Calculated properties

[rev-vdW-DF2] C* on Rh(111) with 6.0 pre-adsorbed N* per nm², lateral cell area: 1.01 nm² (remark: this method missed its lab check on clean surfaces; the layer has a lower arrangement that the search missed): formation energy (reference species: CH₄(g), H₂(g)) = 2.21 eV, adsorption energy difference from the bare surface (positive if weaker) = 0.81 eV
[r2SCAN+rVV10//rev-vdW-DF2] NH2NH adsorbed on Mo(110) precovered with 1.1 PhEt per nm², 1.75 nm² cell, PhEt: ethylbenzene (remark: the same calculation in rev-vdW-DF2 missed its lab check on clean surfaces): formation energy (reference species: NH₃(g), H₂(g)) = -0.21 eV
[rev-vdW-DF2] Ru(tmm)(CO)2 adsorbed on Ru(0001) precovered with 9.8 O per nm², 1.02 nm² cell, tmm: trimethylenemethane (remark: this method missed its lab check on clean surfaces): energy of formation from Ru(s), CH₄(g), H₂O(g) and H₂(g) = 6.89 eV, adsorption energy difference from the bare surface (positive if weaker) = 1.53 eV
[r2SCAN] interstitial O in amorphous InGaZnO4 (cooled at 3 K/ps), at a site where it rests at charge 0 as a peroxide ion, with O bonded to Ga at 2.06 Å, In at 2.37 Å, In at 2.44 Å, and O bonded to Ga at 1.86 Å, In at 2.44 Å, Fermi level at the conduction band minimum, against ½O2 (remark: a learned potential made the glass; not checked against measurements, and a related check on crystals missed; a single hole may be bound too weakly; one site in one model): E_f (q = -1) = 0.26 eV